At the DFT (r2SCAN) level, RuO₂ [P4₂/mnm, No. 136] (rutile-type structure, shear on (110) along [001], other stresses relaxed) (remark: run without spin, though a magnetic state lies lower at the highest stress; past the first instability in r2SCAN) shows a change in volume when sheared to 28% strain of 1.2 % and a change in volume when sheared to 28.9% strain of 1.5 %. According to DFT (r2SCAN), Pt₂Si [I4/mmm, No. 139] (pure shear stress on the (010) plane in the [100] direction) has a change in volume when sheared to 1.4% strain of 0.0 %, a change in volume when sheared to 2.4% strain of 0.0 %, a change in volume when sheared to 3% strain of 0.1 %, a change in volume when sheared to 3.5% strain of 0.1 % and a change in volume when sheared to 3.9% strain of 0.1 %. At the DFT (r2SCAN) level, BAs [F4̄3m, No. 216] (constant hydrostatic P = −2 GPa, tension ∥ [111], other σij relaxed, σ and ε referenced to the state under P alone) shows a volume change at 14.1% tensile strain of 12.8 %, a volume change at 15% tensile strain of 13.8 %, a volume change at 16.2% tensile strain of 14.9 % and a volume change at 17.5% tensile strain of 16.1 %. According to DFT (r2SCAN), AlTi₂N [P6₃/mmc, No. 194] (MAX phase, uniaxial tension along [21̄1̄0], all other stress components relaxed) has a volume change at 1% tensile strain of 0.6 %, a volume change at 2.5% tensile strain of 1.5 %, a volume change at 5% tensile strain of 3.0 %, a volume change at 7.5% tensile strain of 4.4 %, a volume change at 10% tensile strain of 5.7 % and a volume change at 12.5% tensile strain of 7.2 %. At the DFT (r2SCAN) level, ZrN [Fm3̄m, No. 225] (constant hydrostatic P = −2 GPa, tension ∥ [111], other σij relaxed, σ and ε referenced to the state under P alone) (remark: past the first instability in r2SCAN) shows a volume change at 50% tensile strain of 36.8 %. At the DFT (r2SCAN) level, NbC [Fm3̄m, No. 225] (stretched along [111], otherwise unconstrained) (remark: past the first instability in r2SCAN) shows a volume change at 12.5% tensile strain of 6.8 %, a volume change at 15% tensile strain of 8.4 %, a volume change at 17.5% tensile strain of 9.8 %, a volume change at 20% tensile strain of 11.2 %, a volume change at 22.5% tensile strain of 12.5 % and a volume change at 25% tensile strain of 13.6 %. According to DFT (r2SCAN), ZrBaO₃ [Pm3̄m, No. 221] (cubic perovskite structure, stretched along [111] with the remaining stresses relaxed to zero) (remark: past the first instability in r2SCAN) has a volume change at 37.5% tensile strain of 20.6 %, a volume change at 40% tensile strain of 22.3 %, a volume change at 42.5% tensile strain of 24.1 %, a volume change at 45% tensile strain of 26.0 %, a volume change at 47.5% tensile strain of 27.9 % and a volume change at 50% tensile strain of 29.8 %. At the DFT (r2SCAN) level, WC [P6̄m2, No. 187] (WC-type phase, uniaxially strained normal to (112̄0), no Poisson relaxation) shows a volume change at 1.2% tensile strain of 1.2 %, a volume change at 3% tensile strain of 3.0 %, a volume change at 6% tensile strain of 6.0 %, a volume change at 9% tensile strain of 9.0 %, a volume change at 12% tensile strain of 12.0 % and a volume change at 15% tensile strain of 15.0 %. At the DFT (r2SCAN) level, Ru [Fm3̄m, No. 225] (pure shear stress on the (001) plane in the [110] direction) shows a change in volume when sheared to 1.4% strain of 0.0 % and a change in volume when sheared to 3.5% strain of 0.1 %. According to DFT-PBEsol, Co [P6₃/mmc, No. 194] (relaxed [0001] tensile loading at a fixed hydrostatic pressure of 8 GPa, with the pressurized crystal as the stress and strain reference) has a volume change at 1% tensile strain of 0.6 %, a volume change at 2.5% tensile strain of 1.4 %, a volume change at 5% tensile strain of 3.0 %, a volume change at 7.5% tensile strain of 4.6 % and a volume change at 10% tensile strain of 6.2 %.